DFT results

GaAl₆PAs₆ in Imm2, neutral interstitial gallium, vs. pure elements, 28 atoms/cell by LDA (remark: doubtful: it includes the strain energy of another functional's geometry) => formation energy 2.2 eV
Al₂AsPO₈ in I4̄, neutral oxygen vacancy (site 4 of 4), vs. pure elements, 24 atoms/cell by RPBE (remark: doubtful: it includes the strain energy of another functional's geometry) => formation energy 2.6 eV
Hf₂SSe₂Te in Pm, neutral selenium vacancy (site 1 of 2), vs. pure elements, 24 atoms/cell by r²SCAN (remark: doubtful: it includes the strain energy of another functional's geometry) => formation energy 3.6 eV
BiSbSe₃, neutral antimony antisite on the selenium site (next to 3 Sb) in a sheet, in-plane strain εxx = εyy = +1.5%, 35 atoms per cell, elemental reference states by MACE-MPA-0 (machine-learned potential) => formation energy 0.9 eV
GeSb₂Se₂Te₂ in R3m, neutral interstitial antimony, vs. pure elements, 28 atoms/cell by vdW-DF-cx (remark: doubtful: it includes the strain energy of another functional's geometry) => formation energy 1.3 eV
InAl3C3 in P-6m2, neutral Al-on-In antisite, 28-atom cell, from the pure elements by PBEsol => formation energy -0.7 eV
GdRuPdSi₂ in I4̄m2, neutral silicon vacancy, vs. pure elements, 25 atoms/cell by PET-OMat-S (machine-learned potential) => formation energy 3.0 eV
Sc₂Ge₂Te₅ in P3̄m1, neutral germanium antisite on the scandium site, vs. pure elements, 36 atoms/cell by rev-vdW-DF2 => formation energy 2.8 eV
ordered Ge₀.₃₇₅Si₀.₆₂₅ in Amm2, neutral germanium vacancy (site 1 of 2), in the germanium-rich limit, using a cell of 32 atoms by rev-vdW-DF2 (remark: doubtful: it includes the strain energy of another functional's geometry) => formation energy 3.0 eV
Sr₂MgH₆ in P3̄m1, neutral hydrogen vacancy, vs. pure elements, 27 atoms/cell by PBEsol => formation energy 1.2 eV
ordered PbS₀.₅Se₀.₅ in P4/nmm, neutral lead antisite on the selenium site, vs. pure elements, 32 atoms/cell by SCAN (remark: doubtful: it includes the strain energy of another functional's geometry) => formation energy 2.8 eV
ordered GaSe₀.₈₇₅S₀.₁₂₅ in P3m1, neutral selenium vacancy (site 7 of 7), vs. pure elements, 48 atoms/cell by PET-OMat-S+D3(BJ) (machine-learned potential) => formation energy 2.7 eV
ZrTa₃C₄ in Pm3̄m, neutral carbon vacancy (next to 4 Ta and 2 Zr), vs. pure elements, 32 atoms/cell by PBEsol => formation energy 0.6 eV
ordered Ga₀.₅Al₀.₅N in Cm, neutral interstitial aluminum, vs. pure elements, 36 atoms/cell by LDA (remark: doubtful: it includes the strain energy of another functional's geometry) => formation energy 6.9 eV
WCrS₄ in P6̄m2, neutral sulfur vacancy (next to 3 Cr), vs. pure elements, 24 atoms/cell by rVV10 (remark: doubtful) => formation energy 2.2 eV
Ga₄N₃P in P3m1, neutral gallium antisite on the phosphorus site, vs. pure elements, 32 atoms/cell by PET-OMat-S (machine-learned potential) => formation energy 1.1 eV
niobium diselenide, neutral niobium vacancy in a sheet, in the selenium-rich limit, using a cell of 36 atoms by PBE (remark: doubtful: it includes the strain energy of another functional's geometry) => formation energy 2.2 eV
zincblende cadmium telluride in F4̄3m, neutral cadmium vacancy, in the tellurium-rich limit, using a cell of 32 atoms by PBE+D4 (remark: doubtful: it includes the strain energy of another functional's geometry) => formation energy 1.7 eV
CrMoCN in P6̄m2, neutral interstitial nitrogen, vs. pure elements, 32 atoms/cell by PET-OMAD-S (machine-learned potential) => formation energy 2.9 eV
MoSSe in P6̄m2, neutral molybdenum antisite on the selenium site, vs. pure elements, 24 atoms/cell by rev-vdW-DF2 => formation energy 4.7 eV
ordered Hf₀.₇₅Ti₀.₂₅O₂ in I4̄2m, neutral oxygen vacancy (4-fold site), vs. pure elements, 24 atoms/cell by MACE-MPA-0+D3(BJ) (machine-learned potential) => formation energy 5.2 eV
InGa2AlO6 in R3, neutral Al-on-Ga antisite (site 2 of 2), 40-atom cell, from the pure elements by revPBE+D3(BJ) (remark: doubtful: it includes the strain energy of another functional's geometry) => formation energy -3.0 eV
InCu₇O₄ in C2/m, neutral interstitial copper, vs. pure elements, 24 atoms/cell by PBE+D3 (remark: doubtful: it includes the strain energy of another functional's geometry) => formation energy 1.2 eV
NiPtCd₂Al₈ in P2/m, neutral cadmium vacancy (site 2 of 2), vs. pure elements, 24 atoms/cell by PBEsol => formation energy 0.4 eV